First-principles data

HSE06 on r2SCAN geometries predicts that an O atom (of a hydroxyl; neighbours Ga at 1.93 Å (which has 4 O), Ga at 1.98 Å (5 O); H at 1.003 Å; 1.0 Å from the defect) at interstitial H (charge +1; as a hydroxyl; nearest metals Ga at 2.3 Å, Ga at 2.4 Å, Ga at 2.7 Å, Ga at 3.0 Å and Ga at 3.0 Å) in amorphous In-Ga-Zn oxide (In:Ga:Zn = 1:4:1) (remark: such values missed their lab check; a learned potential made the glass) has a ¹⁷O QCC (C_Q) of 5.10 MHz and an asymmetry ηQ of the quadrupole coupling tensor of 0.51.
HSE06 on r2SCAN geometries predicts that an O atom (bonded to 3 Ga; 2.20 Å from the defect) at interstitial H (charge +1; as a hydroxyl; nearest metals Ga at 2.3 Å, Ga at 2.8 Å, Ga at 2.9 Å, Zn at 2.9 Å and Ga at 3.1 Å) in amorphous Ga-Zn-O with Ga:Zn = 5:1 (remark: such values missed their lab check; a learned potential made the glass) has a ¹⁷O QCC (C_Q) of -2.26 MHz.
HSE06 on r2SCAN geometries predicts that an O atom (bonded to 4 In; 3.55 Å from the defect) at an O vacancy holding two H (charge 0; as two H on metals; the missing O was bonded to 2 In and 1 Ga; nearest metals In at 1.8 Å, In at 2.1 Å, Ga at 2.9 Å, In at 3.2 Å and In at 3.5 Å) in amorphous In-Ga-Zn-O (In:Ga:Zn = 10:1:1) (remark: such values missed their lab check; a learned potential made the glass; the sign means little, as η is near 1) has a ¹⁷O QCC (C_Q) of 1.40 MHz.
LAK on r2SCAN geometries gives an O atom (bonded to 2 Ga and 1 Zn; 3.96 Å from the defect) at an O vacancy holding one H (charge +1; as H on metal; the missing O was bonded to 1 In and 2 Ga; nearest metals Ga at 1.6 Å, In at 2.5 Å, Ga at 2.8 Å, Ga at 2.8 Å and In at 3.2 Å) in amorphous In-Ga-Zn-O (In:Ga:Zn = 2:3:1) (remark: such values missed their lab check; a learned potential made the glass; includes a lasting rearrangement of the glass) a ¹⁷O QCC (C_Q) of 5.63 MHz.
HSE06 on r2SCAN geometries gives an O atom (bonded to 4 In at 2.07 to 2.29 Å) in amorphous In-Zn-O with In:Zn = 2:1 (defect-free, melt-quenched sample 3) (remark: such values missed their lab check; a learned potential made the glass) a ¹⁷O QCC (C_Q) of -2.61 MHz.
LAK on r2SCAN geometries gives an O atom (bonded to 2 In and 1 Zn; 3.12 Å from the defect) at an O vacancy with one H 2.2 Å away (charge -1; as H on metal; the missing O was bonded to 1 In and 3 Zn; the metals nearest to the vacant site are Zn at 1.5 Å, In at 1.9 Å, Zn at 2.4 Å, Zn at 2.5 Å and Zn at 3.7 Å) in amorphous In-Ga-Zn-O (In:Ga:Zn = 2:1:2) (remark: such values missed their lab check; a learned potential made the glass; metals trap two of the electrons, and in HSE06 such forms are almost never as stable as charge +1) a ¹⁷O QCC (C_Q) of 4.08 MHz.
HSE06 on r2SCAN geometries predicts that an O atom (bonded to 3 Ga at 1.84 to 1.89 Å) in amorphous In-Ga-O with In:Ga = 1:2 (defect-free, melt-quenched sample 3) (remark: such values missed their lab check; a learned potential made the glass) has a ¹⁷O QCC (C_Q) of 6.66 MHz.
r²SCAN predicts that an O atom (bonded to 3 In at 2.02 to 2.32 Å) in amorphous In-Zn-O with In:Zn = 1:1 (defect-free, melt-quenched sample 5) (remark: such values missed their lab check; a learned potential made the glass) has a ¹⁷O QCC (C_Q) of 6.01 MHz and an asymmetry ηQ of the quadrupole coupling tensor of 0.34.
r²SCAN predicts that an O atom (bonded to 2 In and 1 Zn at 1.93 to 2.12 Å) in amorphous In-Zn-O with In:Zn = 1:2 (defect-free, melt-quenched sample 7) (remark: such values missed their lab check; a learned potential made the glass; the sign means little, as η is near 1) has a ¹⁷O QCC (C_Q) of 5.19 MHz and an asymmetry ηQ of the quadrupole coupling tensor of 0.95.
LAK on r2SCAN geometries predicts that an O atom (of a hydroxyl; neighbours Zn at 1.98 Å (which has 4 O), Ga at 2.04 Å (5 O); H at 0.970 Å; 0.97 Å from the defect) at interstitial H (charge -1; as a hydroxyl; nearest metals Zn at 2.4 Å, Zn at 2.4 Å, Zn at 2.5 Å, Ga at 2.6 Å and Zn at 2.8 Å) in amorphous Ga-Zn oxide (Ga:Zn = 1:5) (remark: such values missed their lab check; a learned potential made the glass; metals trap two of the electrons, and in HSE06 such forms are almost never as stable as charge +1) has a ¹⁷O QCC (C_Q) of -7.58 MHz and an asymmetry ηQ of the quadrupole coupling tensor of 0.17.
r²SCAN predicts that an O atom (bonded to 3 In and 1 Ga; 2.90 Å from the defect) at interstitial H (charge -1; as a hydroxyl; nearest metals In at 2.6 Å, In at 2.8 Å, In at 2.8 Å, In at 2.8 Å and Ga at 2.8 Å) in amorphous In-Ga-O with In:Ga = 2:1 (remark: such values missed their lab check; a learned potential made the glass; metals trap two of the electrons, and in HSE06 such forms are almost never as stable as charge +1; includes a lasting rearrangement of the glass) has a ¹⁷O QCC (C_Q) of 2.22 MHz and an asymmetry ηQ of the quadrupole coupling tensor of 0.36.
LAK on r2SCAN geometries predicts that an O atom (bonded to 1 Ga and 3 Zn; 2.39 Å from the defect) at an O vacancy holding two H (charge 0; as two H on metals; the missing O was bonded to 2 Ga and 1 Zn; nearest metals Ga at 1.7 Å, Ga at 1.9 Å, Zn at 2.0 Å, Zn at 3.0 Å and Ga at 3.1 Å) in amorphous Ga-Zn-O with Ga:Zn = 2:1 (remark: such values missed their lab check; a learned potential made the glass) has a ¹⁷O QCC (C_Q) of 2.10 MHz.